Computed values

| Compound | Space group | System | Functional | Remark | Result |
|---|---|---|---|---|---|
| rhombohedral TlO₃Cl | R3m | - | GGA-PBEsol | - | orientationally averaged effective hole mass (harmonic average) 4.537 m₀ |
| orthorhombic PtSi₂(0 0 1) surface | Pnnm | 12.5 Å thick film | TM | doubtful: it includes the strain energy of another functional's geometry | E_surf 1.68 J m⁻² |
| orthorhombic Na₂CdBr₄ | Cmmm | lead incorporated on the sodium sublattice, 1 of 8 replaced | r²SCAN | - | lattice parameter a 8.499 Å; b 11.88 Å; cell parameter along the c axis 4.205 Å; average nearest-neighbor distance at the 6-coordinate dopant site 3.026 Å; relative change in volume per atom 3.368 % |
| tetragonal Cs₂RuCl₄Br₂ | I4/mmm | - | MACE-MPA-0 (machine-learned potential) | - | elastic stiffness c44 4.34 GPa; highest Γ-point phonon frequency of the simulation cell 278.1 cm⁻¹; Voigt-Reuss-Hill Poisson ratio ν_VRH 0.284; speed of sound (longitudinal, polycrystalline) 2.001 km s⁻¹; isotropic aggregate VS 1.098 km s⁻¹; Debye temperature from elastic wave velocities 111.4 K |